Ta4VN5 in P-6m2, +1.6% biaxial strain in the (0001) plane; DFT-PBEsol; volume per atom 10.5 Å³ per atom
AlNbO4 in P-4m2, tetragonal, cell parameters taken from ScNbO4; DFT-PBE; second-order elastic constant C11 262.5 GPa; second-order elastic constant C12 201.5 GPa; second-order elastic constant C13 23.64 GPa; second-order elastic constant C33 193.2 GPa; second-order elastic constant C44 -1005 GPa
ScVSn2 in Pmn21, spins ferromagnetic; DFT-PBEsol; enthalpy of formation -0.17 eV atom⁻¹
HfO6SnSr2 in I4/m, tetragonal, cell parameters taken from Sr2RuSnO6; DFT-r2SCAN; calculated direct gap Eg,dir 5.546 eV
AlInN2 in Cm, monoclinic; PET-OMat-S (machine-learned potential); volume per atom 10.8 Å³ per atom
Nd3PrFe8P8 in P4/mmm; DFT-PBE; unit-cell edge length a 3.821 Å; length of lattice vector c 20.86 Å
Ga2InN3 in I-4m2, tetragonal, +2% strain along [001], no Poisson relaxation; DFT-PBE; directionally averaged hole effective mass (harmonic mean) 0.136 mₑ; strain energy Es 3.271 meV/atom; σ_uniaxial (tensile > 0) 4.386 GPa
CsLuSn2O6 in Amm2, at 1.5 GPa; DFT-r2SCAN; unit-cell edge length a 8.107 Å; unit-cell edge length b 5.752 Å; length of lattice vector c 5.868 Å; density ρ 7.784 g/cm^3; mean NN distance 2.143 Å; average Sn-site bond length (4 nearest neighbors) 2.041 Å
K3TaNb2O9 in Cmmm, +1.6% biaxial strain in the (001) plane; MACE-MPA-0 (machine-learned potential); strain energy Es 7.899 meV/atom; ⟨σ∥⟩ (tension positive) 5.769 GPa
HfO6SiSn in P2, monoclinic; DFT-PBE; calculated band gap 3.37 eV
As3Ga2In4P3 in Cm, monoclinic, ε_[001] = -0.75%, uniaxial; HSE06@PBE; calculated direct gap Eg,dir 0.961 eV
In4TeSeS2 in R3m; DFT (LDA); enthalpy of formation -0.49 eV atom⁻¹
Au2BiPd in P3m1, trigonal, under an applied pressure of 8 GPa; DFT-r2SCAN (remark: doubtful); average Fermi velocity 8.455 10⁵ m/s
HfNbO8Zr2 in P-4m2, tetragonal; PET-OMat-S (machine-learned potential); Voigt–Reuss–Hill shear modulus 50.48 GPa; Young's modulus (Voigt–Reuss–Hill average) 137.5 GPa; second-order elastic constant C11 344.9 GPa; second-order elastic constant C12 207.1 GPa; second-order elastic constant C13 54.48 GPa; second-order elastic constant C33 249.5 GPa
Ag in R-3m, rhombohedral; LDA (VWN); DOS near EF (about ±0.2 eV) 0.277 states/eV per atom; average Fermi velocity 12.91 10⁵ m/s
ZrOSe in F-43m; SCAN; volume per atom 17.6 Å³ per atom
AsNbPV in Imm2, orthorhombic; DFT-PBE; enthalpy of formation -0.71 eV atom⁻¹
BiFeO6Sc2 in R3, rhombohedral; DFT-PBEsol; enthalpy of formation -2.40 eV atom⁻¹
MgO6Zn5 in C222, orthorhombic, ε_[001] = -1.5%, uniaxial; DFT-PBEsol; directionally averaged hole effective mass (harmonic mean) 0.515 mₑ; strain energy Es 0.475 meV/atom; σ_uniaxial (tensile > 0) -0.750 GPa
B-type La2O3 in C2/m, monoclinic; DFT-PBE; enthalpy of formation -3.44 eV atom⁻¹ [measured: La2O3 (A-type hexagonal, P-3m1): formation enthalpy -1793.7 kJ/mol, or -3.7181 eV/atom]
PtS4Ti in C2/m, monoclinic, cell parameters taken from ZrPtS4; optB88-vdW; calculated band gap 0.21 eV
O2Sn in P3221, trigonal; mBJ (remark: doubtful); directionally averaged hole effective mass (harmonic mean) 3.679 mₑ
SrRuSe3 in Imma; DFT-PBEsol; DOS near EF (about ±0.2 eV) 0.872 states/eV per atom
O3Sn2Zn in P4/nmm, tetragonal, under an applied pressure of 0.5 GPa; r2SCAN+D3(BJ); volume change -1.291 %